Computed values

| formula | system | theory | remark | optical effective mass of the electrons [m_e] | unscreened plasma energy [eV] |
|---|---|---|---|---|---|
| 3C-SiC (space group F-43m) doped with 1.5×10²¹ cm⁻³ Sb occupying 3.12% of the C sites | periodically repeated neutral dopants, lattice constants fixed at the undoped r2SCAN values, no SOC | LAK on r²SCAN geometries | the same calculation in HSE06 missed its lab check | 0.370 | 2.37 |
| 3C-SiC (F-43m) with As on 6.25% of the C sites (3.0×10²¹ cm⁻³) | periodic array of neutral dopants, at the undoped r2SCAN lattice, no spin-orbit coupling | TASK on r²SCAN geometries | the same calculation in HSE06 missed its lab check | 0.376 | 3.33 |
| InP (F-43m) with Se on 3.7% of the P sites (7.3×10²⁰ cm⁻³) | periodic array of neutral dopants, at the undoped r2SCAN+rVV10 lattice, no spin-orbit coupling | TASK on r²SCAN geometries | the same calculation in HSE06 missed its lab check; the sampled k-points may miss some valleys | 0.296 | 1.84 |
| As-doped 3C-SiC (F-43m, 7.6×10²⁰ cm⁻³, 1.56% of C sites substituted) | periodically repeated neutral dopants, lattice constants fixed at the undoped r2SCAN values, no SOC | HSE06 on r²SCAN geometries | this method missed its lab check | 0.329 | 1.78 |
| InAs (F-43m) with Si on 3.7% of the In sites (6.6×10²⁰ cm⁻³) | periodic array of neutral dopants, at the undoped r2SCAN+rVV10 lattice, no spin-orbit coupling | DFT (r2SCAN) | the same calculation in HSE06 missed its lab check; the band is ill-defined at some k-points; the sampled k-points may miss some valleys | 0.260 | 1.87 |
| SnO2 (P42/mnm) doped on the Sn site at an atomic ratio W/(W + Sn) = 3.12% (8.6×10²⁰ cm⁻³) | periodically repeated neutral dopants, lattice constants fixed at the undoped r2SCAN values, no SOC | DFT (r2SCAN) | the same calculation in HSE06 missed its lab check | 0.391 | 1.74 |
| 4H-SiC (P63mc) doped with antimony to 3.0×10²¹ cm⁻³ (6.25% of the silicon sites) | neutral dopants periodically arranged on quasi-cubic sites (4 C neighbors, symmetry 3m), undoped lattice constants from r2SCAN, SOC omitted | LAK on r²SCAN geometries | the same calculation in HSE06 missed its lab check; another form is close in energy, and other methods may prefer it | 0.532 | 2.80 |
| 3C-SiC (space group F-43m) doped with 1.5×10²¹ cm⁻³ As occupying 3.12% of the C sites | periodically repeated neutral dopants, lattice constants fixed at the undoped r2SCAN values, no SOC | DFT (r2SCAN) | the same calculation in HSE06 missed its lab check | 0.369 | 2.38 |
| hexagonal ZnO (P63mc) with Nb substituting for 6.25% of the Zn atoms (2.6×10²¹ cm⁻³) | periodically repeated neutral dopants, lattice constants fixed at the undoped r2SCAN values, no SOC | LAK on r²SCAN geometries | the same calculation in HSE06 missed its lab check | 0.599 | 2.47 |
| Ge-doped ZnO (P63mc, 2.08% of Zn sites substituted, 8.8×10²⁰ cm⁻³) | periodically repeated neutral dopants, lattice constants fixed at the undoped r2SCAN values, no SOC | HSE06 on r²SCAN geometries | this method missed its lab check | 0.479 | 2.25 |
| Bi-doped SiGe (F-43m, 7.3×10²⁰ cm⁻³, 3.12% of Ge sites substituted) | chemically ordered alloy, periodic neutral impurities, r2SCAN lattice of the undoped host, spin-orbit coupling neglected | TASK on r²SCAN geometries | the same calculation in HSE06 missed its lab check; the mass is rough, as the band is strongly mixed | 0.345 | 1.71 |
| InGaZnO4 (R3m) with Hf on 25% of the Ga sites (3.1×10²¹ cm⁻³) | crystal with Ga and Zn in separate layers, periodic array of neutral dopants, at the undoped r2SCAN lattice, no spin-orbit coupling | DFT (r2SCAN) | the same calculation in HSE06 missed its lab check | 0.642 | 2.57 |
| β-Ga2O3 (C2/m) with H on 2.78% of the O sites (1.6×10²¹ cm⁻³) | periodic array of neutral dopants, site beside 3 Ga (1 of them tetrahedral), at the undoped r2SCAN lattice, site symmetry m, no spin-orbit coupling | TASK on r²SCAN geometries | the same calculation in HSE06 missed its lab check; another form is close in energy, and other methods may prefer it; the mass is rough, as the band is strongly mixed | 0.653 | 1.83 |
| GaAs (F-43m) with S on 3.7% of the As sites (8.1×10²⁰ cm⁻³) | periodic array of neutral dopants, at the undoped r2SCAN lattice, no spin-orbit coupling | LAK on r²SCAN geometries | the same calculation in HSE06 missed its lab check; the sampled k-points may miss some valleys | 0.248 | 2.13 |